Sc3N2S (P-3m1, trigonal) by r2SCAN+rVV10, with independent particles → k_film(193 nm) 1.63, real part of the film's complex refractive index at 193 nm 2.33
CuMnO2 (C2/m, monoclinic) by r2SCAN+U with the gap of HSE06, with independent particles → k_film(193 nm) 1.62, real part of the film's complex refractive index at 193 nm 2.14
CsHg3Bi (I4mm, tetragonal) by r2SCAN+rVV10, with independent particles → k_film(193 nm) 1.41, real part of the film's complex refractive index at 193 nm 0.88, thickness for OD 3 at 193 nm 81 nm
BaAgIn4 (Cmcm, orthorhombic) by r2SCAN, with independent particles → k_film(193 nm) 1.66, real part of the film's complex refractive index at 193 nm 0.65, thickness for OD 3 at 193 nm 70 nm
NdCoAl4 (Pmma, orthorhombic) by r2SCAN, with independent particles → k_film(193 nm) 2.39, real part of the film's complex refractive index at 193 nm 1.11, thickness for OD 3 at 193 nm 47 nm
tetragonal La4Ni3O10 by r2SCAN, with independent particles → k_film(193 nm) 1.12, real part of the film's complex refractive index at 193 nm 2.36, thickness for OD 3 at 193 nm 93 nm
Na3Cd2In9 (Immm, orthorhombic) by r2SCAN+rVV10, with independent particles → k_film(193 nm) 1.65, real part of the film's complex refractive index at 193 nm 0.30, thickness for OD 3 at 193 nm 73 nm
Cr5S8 (C2/m) by r2SCAN, with independent particles → k_film(193 nm) 1.63, real part of the film's complex refractive index at 193 nm 1.44
Ca3Ga4O9 (Cmm2) by r2SCAN with the gap of HSE06, with independent particles → k_film(193 nm) 0.29, real part of the film's complex refractive index at 193 nm 2.06
Ba6Sr2Ni (Fm-3m, cubic) by r2SCAN, with independent particles → k_film(193 nm) 0.84, real part of the film's complex refractive index at 193 nm 0.57
weberite-type Ba2U2O7 by r2SCAN with the gap of HSE06, with independent particles → k_film(193 nm) 0.51, real part of the film's complex refractive index at 193 nm 2.65
hexagonal Bi2Ge2Te5 (P-3m1) by r2SCAN+D4 with the gap of HSE06, with independent particles → k_film(193 nm) 1.10, real part of the film's complex refractive index at 193 nm 1.09
CrFe11Si4 (R-3m, rhombohedral) by r2SCAN, with independent particles → k_film(193 nm) 1.82, real part of the film's complex refractive index at 193 nm 2.01
AsTeS3 (P2_1/m, monoclinic) by r2SCAN+rVV10, with independent particles → k_film(193 nm) 1.69, real part of the film's complex refractive index at 193 nm 1.63
Mn2Ir (Cmcm) by r2SCAN, with independent particles → k_film(193 nm) 2.08, real part of the film's complex refractive index at 193 nm 1.08, thickness for OD 3 at 193 nm 54 nm
CaCoN (P4_2/mmc, tetragonal) by r2SCAN with the gap of HSE06, with independent particles → k_film(193 nm) 1.30, real part of the film's complex refractive index at 193 nm 1.47, thickness for OD 3 at 193 nm 84 nm
Ba2NiZn (R3m) by r2SCAN+rVV10, with independent particles → k_film(193 nm) 1.06, real part of the film's complex refractive index at 193 nm 0.96
chalcopyrite BeSiP2 by r2SCAN with the gap of HSE06, with independent particles → k_film(193 nm) 3.18, real part of the film's complex refractive index at 193 nm 2.22
Tl2Sn2S5 (C2/c, monoclinic) by r2SCAN+rVV10 with the gap of HSE06, with independent particles → k_film(193 nm) 2.23, real part of the film's complex refractive index at 193 nm 2.07
Pa2Os6B (Fm-3m, cubic) by r2SCAN, with independent particles → k_film(193 nm) 2.86, real part of the film's complex refractive index at 193 nm 1.63
YAu2Zn9 (I4_1/amd, tetragonal) by r2SCAN, with independent particles → k_film(193 nm) 1.79, real part of the film's complex refractive index at 193 nm 0.67, thickness for OD 3 at 193 nm 65 nm
SrCdBi2 (I4/mmm, tetragonal) by r2SCAN+rVV10, with independent particles → k_film(193 nm) 1.84, real part of the film's complex refractive index at 193 nm 0.82
BaAl3Si (I4mm, tetragonal) by r2SCAN+rVV10, with independent particles → k_film(193 nm) 2.03, real part of the film's complex refractive index at 193 nm 0.61, thickness for OD 3 at 193 nm 57 nm
mcbirneyite (Cu3V2O8) by r2SCAN+U with the gap of HSE06, with independent particles → k_film(193 nm) 0.94, real part of the film's complex refractive index at 193 nm 2.37